DFT results

Calculations on the (10$\bar{1}$0) surface of Ti$_2$GaN MAX phase with r2SCAN yield an adsorption energy of Cl by r2SCAN of -2.169 eV.
With r2SCAN, we obtain for Mg$_4$Rh$_3$Zn (space group I4/mmm) (slab: large) an adsorption energy of Cl by r2SCAN of -1.92 eV and an adsorption energy of Cl less that of OH by r2SCAN of -0.45 eV.
Calculations on the (110) surface of MnCoAl$_2$ (space group P4/mmm) (slab: large) with r2SCAN yield an adsorption energy of Cl by r2SCAN of -1.25 eV.
Calculations on the (0001) surface of Ti2ZnN (space group P63/mmc) (slab: large) with r2SCAN yield an adsorption energy of Cl by r2SCAN of -3.209 eV.
With r2SCAN, we obtain for Nb$_3$Ni$_2$ (space group I4/mmm) (remark: −1.99 eV on another face) an adsorption energy of Cl by r2SCAN of -2.92 eV.
Calculations on the (20$\bar{1}$) surface of Ni$_2$CoSe$_4$ (space group C2/m) (slab: large) with r2SCAN yield an adsorption energy of Cl by r2SCAN of 0.00 eV, an adsorption energy of H2O by r2SCAN of -0.42 eV and an adsorption energy of Cl less that of H2O by r2SCAN of 0.42 eV.
Calculations on delta′-Ti$_2$N with r2SCAN (remark: −2.70 eV on another face) yield an adsorption energy of Cl by r2SCAN of -2.956 eV.
With r2SCAN, we obtain for the (100) surface of BiIrO4 (space group C2/c) an adsorption energy of Cl by r2SCAN of -0.02 eV.